HSE06 hybrid DFT gives Cs2RbRh3F12 (R-3m) a calculated E_g (direct) of 3.24 eV, a calculated fundamental gap including spin–orbit effects of 3.08 eV and a calculated minimum direct band gap with spin-orbit coupling of 3.08 eV.
HSE06 hybrid DFT predicts that VKCl5 (Imm2) has a calculated E_g (direct) of 2.73 eV.
HSE06 hybrid DFT gives GdNa3I2Br4 (C2) a calculated E_g (direct) of 4.30 eV and a calculated fundamental gap including spin–orbit effects of 3.95 eV.
HSE06 hybrid DFT gives AlBiSr3O6 (P21/c) a calculated E_g (direct) of 3.75 eV, a calculated fundamental gap including spin–orbit effects of 2.81 eV and a calculated minimum direct band gap with spin-orbit coupling of 3.46 eV.
HSE06 hybrid DFT predicts that zincblende GaN has a calculated E_g (direct) of 3.00 eV and a calculated fundamental gap including spin–orbit effects of 3.00 eV. In the lab, it shows a band gap of 3.3 eV (zincblende, low temperature) and a band gap of 3.3 eV (zincblende, 0 K).
HSE06 hybrid DFT gives CaYAuSe3 (P21/m) a calculated E_g (direct) of 0.46 eV, a calculated fundamental gap including spin–orbit effects of 0.42 eV and a calculated minimum direct band gap with spin-orbit coupling of 0.42 eV.
r2SCAN+rVV10 gives C10H10O7 (P-1) a calculated E_g (direct) of 3.77 eV.
HSE06 hybrid DFT gives BiYbGeO5 (Pbca) a calculated E_g (direct) of 4.41 eV.
HSE06 hybrid DFT predicts that RuNi2Li3O6 (C2/m) has a calculated E_g (direct) of 2.16 eV.
HSE06 hybrid DFT predicts that MnZnRb2Cl6 (Fm-3m) has a calculated E_g (direct) of 3.47 eV.
HSE06 hybrid DFT gives orthorhombic HCl a calculated E_g (direct) of 7.27 eV and a calculated fundamental gap including spin–orbit effects of 7.27 eV.
r2SCAN+rVV10 gives C22H12S4 (C2/c) a calculated E_g (direct) of 1.70 eV.